Calculated properties

| Compound | System | Method | Remark | Result |
|---|---|---|---|---|
| the aqueous equilibrium [MoO3(OH)]⁻ + C4H6O5 ⇌ [MoO2(C4H4O5)(OH)(H2O)]⁻ | ligand, in any protonation state: L-malate | ωB97M-V/SMD//B3LYP-D4 with no outer waters | not checked against measurements, and ωB97M-V/SMD's mean absolute error on binding constants is 9.3 log units | log10 of the equilibrium constant at 25 °C 2.6; standard Gibbs energy of reaction at 25 °C -14.9 kJ/mol |
| [Sn(OH)6]²⁻(aq) + C6H6O2(aq) ⇌ [Sn(C6H4O2)(OH)4]²⁻(aq) + 2 H2O | ligand, in any protonation state: catecholate | r2SCAN-D4/SMD//B3LYP-D4 with no outer waters | not checked against measurements, and ωB97M-V/SMD's mean absolute error on binding constants is 9.3 log units | log10 of the equilibrium constant at 25 °C 11.7 |
| Zr(OH)4(H2O)2 + C6H15NO3 = Zr(C6H12NO3)(OH)(H2O) + 4 H2O (aqueous) | ligand, in any protonation state: triethanolamine | PBE0-D3(BJ)/SMD//B3LYP-D4 with no outer waters | not checked against measurements, and ωB97M-V/SMD's mean absolute error on binding constants is 9.3 log units | log10 of the equilibrium constant at 25 °C 8.8 |
| the aqueous equilibrium [Hf(C6H4O2)(OH)4]²⁻ + C6H6O2 ⇌ [Hf(C6H4O2)2(OH)2]²⁻ + 2 H2O | ligand, in any protonation state: catecholate | r2SCAN-D4/SMD//B3LYP-D4 with no outer waters | not checked against measurements, and ωB97M-V/SMD's mean absolute error on binding constants is 9.3 log units | log10 of the equilibrium constant at 25 °C 10.1 |
| the aqueous equilibrium [WO3(C2H4NO2)(OH)]²⁻ + C2H5NO2 ⇌ [WO3(C2H4NO2)2]²⁻ + H2O | ligand, in any protonation state: glycinate | ωB97M-V/SMD//B3LYP-D4 with 12 explicit outer waters plus a DLPNO-CCSD(T) correction found without them | not checked against measurements, and ωB97M-V/SMD's mean absolute error on binding constants is 2.5 log units | log10 of the equilibrium constant at 25 °C 0.7 |
| NbO(OH)3(H2O)2 + C10H16N2O8 = NbO(C10H13N2O8)(H2O) + 4 H2O (aqueous) | ligand, in any protonation state: ethylenediaminetetraacetate | ωB97M-V/C-PCM//B3LYP-D4 with no outer waters | not checked against measurements, and ωB97M-V/SMD's mean absolute error on binding constants is 9.3 log units | log10 of the equilibrium constant at 25 °C 19.1 |
| the aqueous equilibrium [B(OH)4]⁻ + C6H8O7 ⇌ [B(C6H5O7)(OH)]⁻ + 3 H2O | ligand, in any protonation state: citrate | ωB97M-V/SMD//B3LYP-D4 with 12 explicit outer waters plus a DLPNO-CCSD(T) correction found without them | not checked against measurements, and ωB97M-V/SMD's mean absolute error on binding constants is 2.5 log units | log10 of the equilibrium constant at 25 °C 7.1 |
| 1:1 reaction of aqueous [WO4]²⁻ with dissolved C9H7NO yielding [WO3(C9H6NO)(OH)]²⁻ | ligand, in any protonation state: 8-hydroxyquinolinate | r2SCAN-D4/SMD//B3LYP-D4 with 12 explicit outer waters | not checked against measurements, and ωB97M-V/SMD's mean absolute error on binding constants is 2.5 log units | log10 of the equilibrium constant at 25 °C 4.8 |
| the aqueous equilibrium [TiO(H3PO4)(H2O)4]²⁺ + H3PO4 ⇌ [Ti(H2PO4)(H3PO4)(OH)(H2O)3]²⁺ + H2O | ligand, in any protonation state: phosphate | PBE0-D3(BJ)/SMD//B3LYP-D4 with 12 explicit outer waters | not checked against measurements, and ωB97M-V/SMD's mean absolute error on binding constants is 2.5 log units | log10 of the equilibrium constant at 25 °C 1.6 |
| ligand exchange between [Sn(OH)6]²⁻ and C2H5NO2 in water (yielding [Sn(C2H4NO2)(OH)5]²⁻ + H2O) | ligand, in any protonation state: glycinate | LC-ωPBE-D3(BJ)/SMD//B3LYP-D4 with no outer waters | not checked against measurements, and ωB97M-V/SMD's mean absolute error on binding constants is 9.3 log units | log10 of the equilibrium constant at 25 °C 3.9 |
| [Ge(OH)6]²⁻(aq) + C7H6O3(aq) ⇌ [Ge(C7H4O3)(OH)4]²⁻(aq) + 2 H2O | ligand, in any protonation state: salicylate | PBE0-D3(BJ)/SMD//B3LYP-D4 with 12 explicit outer waters | not checked against measurements, and ωB97M-V/SMD's mean absolute error on binding constants is 2.5 log units | log10 of the equilibrium constant at 25 °C 12.2 |
| TaO(OH)3(H2O)2 + C6H9NO6 = Ta(C6H6NO6)(OH)2(H2O) + 3 H2O (aqueous) | ligand, in any protonation state: nitrilotriacetate | ωB97M-V/SMD//B3LYP-D4 with no outer waters | not checked against measurements, and ωB97M-V/SMD's mean absolute error on binding constants is 9.3 log units | log10 of the equilibrium constant at 25 °C 16.9; standard Gibbs energy of reaction at 25 °C -96.3 kJ/mol |
| reaction [Ge(OH)4] + C6H6O3 ⇌ [Ge(C6H5O3)(OH)3(H2O)] in aqueous solution | ligand, in any protonation state: maltolate | LC-ωPBE-D3(BJ)/SMD//B3LYP-D4 with no outer waters | not checked against measurements, and ωB97M-V/SMD's mean absolute error on binding constants is 9.3 log units | log10 of the equilibrium constant at 25 °C -2.9 |
| aqueous-phase reaction [Hf(OH)2(H2O)6]²⁺ + C9H7NO → [Hf(C9H6NO)(OH)(H2O)5]²⁺ + 2 H2O | ligand, in any protonation state: 8-hydroxyquinolinate | r2SCAN-D4/SMD//B3LYP-D4 with no outer waters | not checked against measurements, and ωB97M-V/SMD's mean absolute error on binding constants is 9.3 log units | log10 of the equilibrium constant at 25 °C 6.4 |
| reaction [Sb(OH)6]⁻ + H3PO4 ⇌ [Sb(H2PO4)(OH)5]⁻ + H2O in aqueous solution | ligand, in any protonation state: phosphate | ωB97M-V/SMD//B3LYP-D4 with 12 explicit outer waters plus a DLPNO-CCSD(T) correction found without them | not checked against measurements, and ωB97M-V/SMD's mean absolute error on binding constants is 2.5 log units | log10 of the equilibrium constant at 25 °C 2.0 |
| reaction [Pt(OH)4(H2O)2] + NH3 ⇌ [Pt(NH3)(OH)4(H2O)] + H2O in aqueous solution | - | r2SCAN-D4/SMD//B3LYP-D4 with no outer waters | not checked against measurements, and ωB97M-V/SMD's mean absolute error on binding constants is 9.3 log units | log10 of the equilibrium constant at 25 °C 12.9 |